{"compound": "t-HfO2:Nd (P42/nmc) with 6.25% Nd on the cation sublattice and 1.56% charge-compensating V_O on the O sublattice", "system": "polar-phase (111) in-plane lattice, ε∥ = +2%, this phase in its lowest-energy epitaxial orientation, single quasirandom Hf30Nd2O63 supercell", "method": "r2SCAN+rVV10", "remark": "the tetragonal cell is distorted, and is tetragonal only on average", "effective CN of Nd": 7.5, "mean Nd bond length [angstrom]": 2.395, "effective CN of Hf": 6.5, "mean Hf bond length [angstrom]": 2.132, "effective CN of O": 3.3, "mean O bond length [angstrom]": 2.143}
{"compound": "HfO2:Nd (18.8 cat%) in the monoclinic P21/c phase with compensating V_O on 4.69% of sites", "system": "0 GPa, Hf26Nd6O61 quasirandom supercell, single configuration", "method": "r2SCAN+rVV10", "effective CN of Nd": 6.5, "mean Nd bond length [angstrom]": 2.356, "effective CN of Hf": 6.3, "mean Hf bond length [angstrom]": 2.119, "effective CN of O": 3.2, "mean O bond length [angstrom]": 2.141}